Simulation summary

We ran PBEsol on Co₁₃Pd₂ (P1̄, #2) and found that its density of states within about 0.4 eV of the Fermi energy is 1.073 states/eV per atom, its electron spin polarization in an energy window around E_F is -62.25 % and its largest local magnetic moment (spin contribution) is 1.724 μ_B.

When CrAs₂ (P6₃/mmc, #194) is calculated with mBEEF, the V/N is 16.7 A^3/atom.

We ran HSE06 on CrAsSiO (Pmmn, #59) (FM configuration) and found that its theoretical energy gap is 0.00 eV.

We ran rMS-RPBEl on ZnMgSc₆O₂ (Fm3̄m, #225) ((110) in-plane biaxial strain of +1.6%) and found that its density of states within about 0.2 eV of the Fermi energy is 0.500 states/eV per atom.

When chalcopyrite SnCdP₂ is calculated with r²SCAN, the V/N is 25.5 A^3/atom.

When ZnBa₂O₃ (Immm, #71) (uniaxial ε_[100] = +2%, ε_⊥ = 0) is calculated with MGGAC (remark: doubtful), the hole effective mass (harmonic mean over directions) is 1.706 m_0.

We ran r2SCAN+SOC on HfPo (P6₃/mmc, #194) and found that its heat of formation is -0.05 eV atom⁻¹.

When Zr₃CN₂ (P6₃/mmc, #194) is calculated with PET-OMat-S (machine-learned potential), the G_Hill is 140.7 GPa, the VRH Young's modulus is 349.3 GPa, the energy relative to the P6̄m2 ordering is -13.78 meV per atom, the ν_VRH is 0.242, the longitudinal wave speed c_L in a polycrystal is 7.702 km s⁻¹ and the speed of sound (shear waves, polycrystal) is 4.495 km s⁻¹.

When Al2PoTe2 (Imm2) is calculated with r²SCAN, the hole effective mass (harmonic mean over directions) is 0.588 m_0, the G_Hill is 15.66 GPa, the VRH Young's modulus is 38.89 GPa, the ν_VRH is 0.242 and the longitudinal wave speed c_L in a polycrystal is 2.995 km s⁻¹.

When C₅H₁₁NO₅ (Cc, #9) (P = 6 GPa) is calculated with r2SCAN+D3(BJ)-ATM, the theoretical minimum vertical band gap is 5.265 eV.

We ran PBEsol on RuCuAl3 (I4mm) and found that its V/N is 13.5 A^3/atom.

When Na₂KP (R3m, #160) is calculated with PBEsol, the V/N is 29.7 A^3/atom.